* substitutional Al on an Hf site near the amorphous HfO2/amorphous Al2O3 interface, distance to interface 2 = 5.5 Å, in a-HfO2, O coordination number 6: HISS (remark: one site in one model; shallow levels aren't counted) q(E_F = E_VBM), a-HfO2 1 e, stable defect charge for the Fermi level at the bottom of the conduction band of amorphous HfO2 -1 e
* an O vacancy near the interface of amorphous HfO2 on amorphous SiO2, 2.7 Å into the amorphous HfO2 from interface 1: r2SCAN meta-GGA (remark: one site in one model; shallow levels aren't counted; includes a wider rearrangement of the stack; a lower structure may be missing) q(E_F = E_VBM), a-HfO2 2 e, stable defect charge for the Fermi level at the bottom of the conduction band of amorphous HfO2 0.00 e